Calculated properties

With r2SCAN, we obtain for a Cd atom occupying a Na lattice site in NaTl2MnCl6 [I4/m, No. 87] (1 in 5) a calculated largest energy gap near the Fermi level of 1.523 eV and a calculated occupied-unoccupied gap of 0.000 eV.

With PBE0, we obtain for a S atom occupying an O lattice site in Rb2OsO2F4 [C2/m, No. 12] (1 in 8) a calculated largest energy gap near the Fermi level of 3.245 eV and a calculated occupied-unoccupied gap of 3.245 eV.

With PBEsol, we obtain for a Ni atom occupying a Pb lattice site (site 1 of 2) in red lead [Pbam, No. 55] (1 in 12) a calculated largest energy gap near the Fermi level of 0.396 eV and a calculated occupied-unoccupied gap of 0.396 eV. In experiments on undoped Pb3O4 (red lead, P42/mbc), the band gap is 2.14 eV.

With B3LYP, we obtain for a neutral Ga monovacancy (site 1 of 2) in ordered Ga0.75Al0.25N [Pmm2, No. 25] (32-atom cell) a calculated largest energy gap near the Fermi level of 1.687 eV, a calculated occupied-unoccupied gap of 1.403 eV, a total spin moment per cell of 3 μB and a largest atomic spin magnetic moment of 0.611 μB. Measurements on Ga0.75Al0.25N (alloy) find an optical gap of 4.2 eV (film, nanostructure, 10 K, approximate absorption edge, waveguide layer in GaN quantum dot heterostructure, photoluminescence excitation).

Calculations on a Br atom occupying a Te lattice site in Sb2Se2Te [R3m, No. 160] (1 in 7) with HSE06+D3(BJ) yield a calculated largest energy gap near the Fermi level of 0.511 eV and a calculated occupied-unoccupied gap of 0.000 eV.

With GW (G0W0@HSE06), we obtain for an Al atom occupying an In lattice site (site 1 of 2) in ordered In0.5Ga0.5As [Pmm2, No. 25] (1 in 6) a calculated largest energy gap near the Fermi level of 1.078 eV and a calculated occupied-unoccupied gap of 1.078 eV. When In0.5Ga0.5As (alloy) is measured, the band gap is 0.8 eV (polycrystal, 100 K, direct, n = 5e16 to 2.5e18 cm-3, photoconductivity).

Calculations on an Al atom occupying a Zn lattice site (site 2 of 4) in Cd2Zn4STe5 [P1, No. 1] (1 in 8) with PBEsol yield a calculated largest energy gap near the Fermi level of 0.678 eV and a calculated occupied-unoccupied gap of 0.000 eV.

With PBE0, we obtain for Br substituting for F in KFeFCl2 [P4/mmm] (1 in 6) (remark: doubtful) a calculated largest energy gap near the Fermi level of 4.534 eV.

With HSE06, we obtain for GeSi13 [P1] a calculated largest energy gap near the Fermi level of 1.141 eV and a calculated occupied-unoccupied gap of 1.141 eV.

With r2SCAN, we obtain for KNbO3 [Pm] a calculated largest energy gap near the Fermi level of 2.365 eV and a calculated occupied-unoccupied gap of 2.365 eV.

Calculations on a Te atom occupying a Se lattice site (4-fold site) in sodium tetraselenide [I-42d, No. 122] (1 in 32) with r²SCAN+D3(BJ) yield a calculated largest energy gap near the Fermi level of 1.421 eV and a calculated occupied-unoccupied gap of 1.421 eV.

With PBEsol+SOC, we obtain for an Au atom occupying a Bi lattice site in SrBi2O6 [P-31m, No. 162] (1 in 6) a calculated largest energy gap near the Fermi level of 1.432 eV and a calculated occupied-unoccupied gap of 1.432 eV. As measured, undoped SrBi2O6 (P-31m) has an optical gap of 2.0 eV (diffuse reflectance).

Calculations on a Br atom occupying an O lattice site (site 3 of 3) in thortveitite (scandium disilicate) (1 in 21) with HSE06 yield a calculated largest energy gap near the Fermi level of 4.828 eV, a calculated occupied-unoccupied gap of 1.196 eV, a total spin moment per cell of 1 μB and a largest atomic spin magnetic moment of 0.312 μB.

Calculations on BiCrF6 [R-3, No. 148] with r2SCAN yield a calculated largest energy gap near the Fermi level of 2.891 eV and a calculated occupied-unoccupied gap of 2.891 eV.

Calculations on a Bi atom occupying a Ge lattice site (site 2 of 3) in Ge2Si [C2221, No. 20] (1 in 32) with r2SCAN yield a calculated largest energy gap near the Fermi level of 0.877 eV and a calculated occupied-unoccupied gap of 0.000 eV.

Calculations on a neutral Se monovacancy (site 1 of 5) in ordered Hf0.2Zr0.8Se2 [C2/m, No. 12] (30-atom cell) with optB88-vdW yield a calculated largest energy gap near the Fermi level of 0.596 eV and a calculated occupied-unoccupied gap of 0.000 eV.